With PBE, we obtain for Ge2 Hf1 Ti1 (Amm2) (+1% biaxial strain parallel to (001)) a density of states within about 0.2 eV of the Fermi level of 0.504 states/eV per atom, an energy relative to the unstrained cell of 2.809 meV/atom and a mean in-plane stress, positive in tension of 2.341 GPa.
Calculations on Ag1 Al1 Co2 O4 (C2/m) with PBE yield a density of states within about 0.2 eV of the Fermi level of 0.301 states/eV per atom.
With PBEsol, we obtain for Fe2SeTe (Pmmn) (-0.8% uniaxial strain along [001]) a density of states within about 0.2 eV of the Fermi level of 0.988 states/eV per atom, a spin polarisation near the Fermi level of -20.69 %, a largest spin moment on one atom of 1.579 μB, an energy relative to the unstrained cell of 0.411 meV/atom and a uniaxial stress, positive in tension of -0.996 GPa.
Calculations on MnP-type iridium monosilicide with PBEsol yield a density of states within about 0.2 eV of the Fermi level of 0.376 states/eV per atom.
With optB88-vdW, we obtain for As2 Ga1 In2 Sb1 (P-3m1) (-2.4% biaxial strain parallel to (0001)) (remark: doubtful) a density of states within about 0.2 eV of the Fermi level of 0.463 states/eV per atom.
Calculations on Ru2IrNi (Pmm2) (+1% uniaxial strain along [100]) with WC yield a density of states within about 0.2 eV of the Fermi level of 1.166 states/eV per atom and a mean Fermi velocity of 3.149 10⁵ m/s.
With PBE, we obtain for O6 Pb1 Sn1 Sr2 (P4/mmm) (keeping the Ba$_2$PbSnO$_6$ lattice) (remark: doubtful) a density of states within about 0.2 eV of the Fermi level of 0.052 states/eV per atom.
With r2SCAN, we obtain for Cu1 Ni1 (P4/mmm) a density of states within about 0.2 eV of the Fermi level of 0.675 states/eV per atom, a spin polarisation near the Fermi level of -55.29 % and a largest spin moment on one atom of 0.771 μB.
With PBEsol, we obtain for Ba1 Cr1 Sb2 (I4/mmm) (at 6 GPa) a density of states within about 0.2 eV of the Fermi level of 0.655 states/eV per atom and a largest spin moment on one atom of 2.829 μB.
With r2SCAN+rVV10, we obtain for Nb1 S2 Te2 W1 (P-6m2) ([11-20]–[0001] shear strain: +1.5%) a density of states within about 0.2 eV of the Fermi level of 0.774 states/eV per atom, an energy relative to the unstrained cell of 0.252 meV/atom and a shear stress of 0.228 GPa.
With optB88-vdW, we obtain for Cu3 Fe1 Si4 (R3) a density of states within about 0.2 eV of the Fermi level of 0.440 states/eV per atom.
With r2SCAN+D3(BJ), we obtain for S2 Se2 Ta1 W1 (P-6m2) (+3% biaxial strain parallel to (0001)) a density of states within about 0.2 eV of the Fermi level of 0.432 states/eV per atom, an energy relative to the unstrained cell of 27.25 meV/atom and a mean in-plane stress, positive in tension of 6.981 GPa.